DFT results

α-AlF₃(01-12) at its fivefold-coordinated site, reaction Al(acac)3* → Al vacancy + Al(acac)3(g) at a top Al atom (originally bonded to 5 F), simulation cell with a 1.92 nm² cross-section parallel to the surface by r²SCAN+rVV10 (remark: not checked against measurements; a state may be metastable) => E_des of the etch product 3.91 eV
amorphous InGaZnO4, O atom (bonded to 2 Ga and 1 Zn at 1.78 to 1.98 Å), defect-free, quenched sample 8 by r²SCAN with semicore states (remark: such values missed their lab check; a learned potential made the glass) => nuclear quadrupole coupling constant C_Q of ¹⁷O 4.37 MHz
amorphous indium gallium zinc oxide with an atomic ratio of In:Ga:Zn = 1:1:4, Zn atom (bonded to 4 O; to 5 O without the defect; 3.51 Å from the defect) at an O vacancy (charge +2; the missing O was bonded to 1 Ga and 3 Zn; nearest metals Zn at 1.8 Å, Zn at 2.3 Å, Zn at 2.3 Å, Ga at 2.3 Å and Ga at 3.2 Å) by HSE06 on r²SCAN geometries (remark: such values missed their lab check; a learned potential made the glass; includes a lasting rearrangement of the glass) => ⁶⁷Zn quadrupole coupling constant (C_Q) -10.7 MHz
bare ruthenium(0001), reaction Ru(EtCp)2 → C14H17Ru* + H* (by C-H scission; Ru(EtCp)2 = bis(ethylcyclopentadienyl)ruthenium) at a full inhibitor layer of hexafluoroacetylacetone (enol) (bound by Hhfac → C5HO2F6* + ½ H2; 2.5 per nm²), less one molecule per cell,, cell footprint 1.57 nm² by r²SCAN+rVV10 => transition-state C–H distance (reacting atoms) 1.62 Å, transition-state H–Ru distance (reacting atoms) 1.65 Å, transition-state C–Ru distance (reacting atoms) 2.38 Å
gas-phase reaction RhCp(CO)(py) → RhCp(py) + CO, py: pyridine by ωB97M-V//PBE0-D3(BJ) (remark: not checked against measurements) => DH_298 (bond dissociation enthalpy) 119.7 kJ/mol, G(products) − G(reactants) at 298 K and 1 bar 80 kJ/mol, G(products) − G(reactants) at 500 K and 1 bar 50 kJ/mol, G(products) − G(reactants) at 700 K and 1 bar 21 kJ/mol
WF₃ + NH₂ dissociation channel of the isolated WF₃(NH₂) molecule by CCSD(T)//ωB97X-D3(BJ) (remark: not checked against measurements; a ground state's spin is unsure) => bond dissociation energy at 0 K 3.81 eV
amorphous SiO2 of low density, one He atom, at one cell's bottleneck, in a ring of 9 Si and 9 O atoms, centred 2.86 Å from the nearest atom of the undisturbed glass, closest contact He to O 2.88 Å by rev-vdW-DF2 on r²SCAN+rVV10 geometries (remark: not checked against measurements; the glass is a bond-switching model) => bottleneck energy of the easiest permeation path through the glass, relative to the permeant in vacuum -0.02 eV, energy barrier for diffusion along the easiest path through the glass (highest point minus lowest-energy site) 0.03 eV
Si–Si bond rupture in aqueous medium with F⁻ as the etching species (silicon represented by the cluster SiH₂(OH)–Si(SiH₃)₃), 1 M etchant, 3 more waters treated explicitly, associative channel by ωB97M-V/SMD//B3LYP-D4 (remark: this method missed its lab check) => ΔEel(separated reactants → product complex) -117.1 kJ/mol
TaC in Fm-3m, N trapped at a vacancy of Ta, N next to 5 Ta, host C displaced off the lattice sites, including the vacancy's formation, N taken from NH3 with release of H2, removed Ta referred to the pure element by PBEsol on rescaled r²SCAN geometries (remark: not checked against measurements) => solution energy without ZPE correction 5.71 eV, E_sol incl. r2SCAN ZPE 5.29 eV
gaseous Ta(NEt2)2, name: bis(diethylamido)tantalum by B2GP-PLYP-D3(BJ)//ωB97X-D3(BJ) (remark: not checked against measurements; a ground state's spin is unsure) => first adiabatic ionization energy (cation relaxes to a rearranged structure) 5.49 eV
InP (F-43m) with Se replacing 3.12% of the P atoms (6.1×10²⁰ cm⁻³), periodic doping, neutral charge state, lattice vectors held at pristine r2SCAN+rVV10 values, SOC off by r2SCAN (remark: the same calculation in HSE06 missed its lab check) => calculated energy gap change due to doping, between the band edges of host character -0.022 eV
wurtzite AlN with 16.7% Ca and 16.7% Zr on the cation sublattice, zero stress, one Al₃₂Ca₈Zr₈N₄₈ special quasirandom structure (SQS) by r2SCAN (remark: not checked against measurements) => a-axis length 3.310 Å, cell parameter c 5.161 Å
an isolated pair of neutral S and Ir atoms, lowest electronic state found, spin-unrestricted by scalar-relativistic LDA (remark: unlike r2SCAN's) => net number of unpaired electrons at 1.1 Å 1, net number of unpaired electrons at 1.8 Å 1
gas-phase DEA channel SiH(OH)₃ + e⁻ → SiH(OH)₂⁻ + OH by B2GP-PLYP-D3(BJ)//ωB97X-D3(BJ) (remark: not checked against measurements) => thermodynamic threshold (T = 0 K) 4.73 eV
gas-phase dissociation SnMe3(OMe)⁺ → SnMe2(OMe)⁺ + CH3 by ωB97M-V//ωB97X-D3(BJ) (remark: not checked against measurements) => energy of dissociation at 0 K 0.91 eV
amorphous HfO2 with 6.7 OH per nm², N atom (bonded to 2 C and Si) of intact adsorbed SiMe2(NMe2)2, coverage 0.84 per nm² by PBEsol ΔSCF on r²SCAN+rVV10 geometries (remark: not checked against measurements; one small patch, and a learned potential made the glass) => N 1s binding energy shift relative to N bonded to 2 C and one Si in gas-phase SiMe2(NMe2)2 -0.47 eV
the gas-phase reaction Hf(CH3O)(MeCp)2(CH3) + B(OH)(OSiH3)2 → Hf(OB(OSiH3)2)(CH3O)(MeCp)(CH3) + MeCpH, second reactant: a molecular model of boron's hydroxyl; surface modeled: silica; MeCpH: 1-methylcyclopentadiene by ωB97X-D3(BJ) => ΔS_rxn at 298 K and 1 bar 12.8 J/(mol K), ΔZPE of reaction -7.2 kJ/mol
a single Ag adatom on Al(111), unreacted with the surface by RPBE (remark: the same calculation in r2SCAN+rVV10 missed its lab check) => energy released on adsorbing a free atom from vacuum (positive if exothermic) 1.76 eV
the reaction Mo((CH3)3CN)2Cl* + AlH3Cl* → MoH((CH3)3CN)2Cl* + AlH2Cl* on Mo(110) by rev-vdW-DF2 (remark: this method puts whole depositions too far uphill; a bond is so stretched that an adsorbate may be little more than its pieces; a ligand is bound by another atom than usual) => reaction energy E_rxn, non-interacting separate adsorbates -0.89 eV
isolated Mn⁰–Cu⁰ atom pair, most stable electronic state found, E = 0 for the dissociated atoms by scalar-relativistic r²SCAN (remark: not checked against measurements) => pair potential V(r) at r = 0.6 Å 606.4 eV, pair potential V(r) at r = 0.7 Å 339.6 eV, pair potential V(r) at r = 0.8 Å 201.3 eV, pair potential V(r) at r = 0.9 Å 122.6 eV, pair potential V(r) at r = 1 Å 75.50 eV, pair potential V(r) at r = 1.1 Å 47.09 eV
silicon (001)-2x1 passivated with hydrogen except at the sites involved, reaction GeH3Cl(g) → GeH3* + Cl* (dissociative adsorption) at the two atoms of one dimer (bare Si and bare Si), calculated in a cell of 2.36 square nanometers by rev-vdW-DF2//r²SCAN+rVV10 (remark: r2SCAN+rVV10 missed its lab check on barriers) => transition-state energy above the adsorbed reactants 0.12 eV, energy of the activated complex with the isolated reactants taken as zero -0.43 eV, reverse barrier height 2.24 eV
Cl at the Σ5 (210)[001] symmetric tilt grain boundary in fcc Cu, substituting for Cu, 1.17 solute atoms per nm² by LAK + Landauer transport (remark: the same calculation in r2SCAN missed its lab check on pure metals' clean boundaries; may not be converged) => ΔγGB (specific resistance change from the clean GB) 0.178 fΩ m², ASR (area-specific resistance) 0.323 fΩ m², average electron reflection coefficient 27.2 %, G/A (Landauer) 0.8409 ×10¹⁵ S/m²
Al-doped Si₃Ge (P-4m2, 1.5×10²¹ cm⁻³, 12.5% of Ge sites substituted), ordered alloy phase, periodic dopants in the neutral charge state, undoped r2SCAN lattice vectors, spin-orbit effects omitted by LAK on r²SCAN geometries (remark: not checked against measurements) => shift of the lowest split CBM level upon doping 0.131 eV, CB-edge spectral weight in the lowest split level 90 %, doping-induced energy shift of the second level from the bottom of the split CB edge manifold 0.425 eV, spectral weight of the first excited sublevel of the split conduction band minimum (CBM) 7 %
displacement of one H₂O from [Mg(H₂O)₆]²⁺(aq) by H₃SiO₄⁻(aq) to form [Mg(H₃SiO₄)(H₂O)₅]⁺(aq), ligand, in any protonation state: silicate by r²SCAN-D4/SMD//B3LYP-D4 with no outer waters (remark: the same calculation in ωB97M-V/SMD missed its lab check; the method's mean absolute error on like measurements is 8.8 log units) => common logarithm of the equilibrium binding constant at 25 °C 8.3
iridium copper boride (IrCuB) in Fdd2, no. 43, after r2SCAN structural relaxation, unit cell with c < a < b by r2SCAN => Sharvin conductance per unit area through the (001) plane 0.215 ×10¹⁵ S/m², Sharvin conductance per unit area through the (100) plane 0.167 ×10¹⁵ S/m², Sharvin conductance per unit area through the (010) plane 0.193 ×10¹⁵ S/m², Sharvin conductance per unit area through the (110) plane 0.191 ×10¹⁵ S/m², Sharvin conductance per unit area through the (101) plane 0.206 ×10¹⁵ S/m², Sharvin conductance per unit area through the (011) plane 0.216 ×10¹⁵ S/m²
In-substituted rutile TiO₂ (12-f.u. supercell, 2 In_Ti, 1 oxygen vacancy), min-energy config. found, stress = 0, SG Pm by r²SCAN+rVV10 (remark: not checked against measurements; the rutile cell can't hold a distortion that may lower it) => effective number of nearest neighbors around Ti 5.3, maximum displacement of titanium atoms from their ideal sites 0.38 Å, maximum displacement of oxygen atoms from their ideal sites 0.24 Å
adlayer of SiF on the Si termination of CoSi₂(111), 1.12 nm² of surface per periodic cell by rev-vdW-DF2 (remark: not checked against measurements; the surface itself rearranges; at best metastable in rev-vdW-DF2) => mean formation energy per adsorbate at 13.5 per nm², referenced to HF(g), SiH₄(g) and H₂(g) -1.11 eV
gaseous GaMe(Me-amd)⁺, singlet, cation of: (N,N'-dimethylacetamidinato)(methyl)gallium by ωB97X-D3(BJ) => zero point energy (ZPE) 4.604 eV
HfCl₄ on amorphous Si₃N₄ (4.3 NH₂ and 4.3 NH per nm²), coverage 0.86 × 10¹⁴ cm⁻², molecular state by HSE06-D3//r²SCAN+rVV10 (remark: not checked against measurements; one small patch, and a learned potential made the glass; the surface is metastable, as it has a lower form) => energy of adsorption, negative when adsorption is favorable -2.35 eV
amorphous ZrO₂ network, reaction Zr-O + HCl → Zr-Cl + H-O of one molecule with one Zr-O bond, lowest among the bonds of this kind examined by PBE0-D3(BJ) on r²SCAN+rVV10 geometries (remark: the same calculation in r2SCAN+rVV10 missed its lab check on reaction energies; a learned potential made the glass; the search is unsure in glasses with a metal; includes a lasting rearrangement of the glass) => reaction energy ΔE referenced to the isolated molecule and the bare glass, negative if favorable -0.58 eV
amorphous indium gallium zinc oxide with an atomic ratio of In:Ga:Zn = 2:1:1, O atom (bonded to 2 In, 1 Ga and 1 Zn at 1.85 to 2.46 Å), defect-free quenched configuration #6 by HSE06 on r²SCAN geometries (remark: such values missed their lab check; a learned potential made the glass) => nuclear quadrupole coupling constant C_Q of ¹⁷O -2.12 MHz
gaseous RhS⁺, quintet, cation of: rhodium monosulfide by B2GP-PLYP-D3(BJ)//ωB97X-D3(BJ) (remark: the singlet is spin-contaminated, so the true gap may differ much) => singlet–quintet electronic energy gap, E(singlet) − E(quintet) 0.49 eV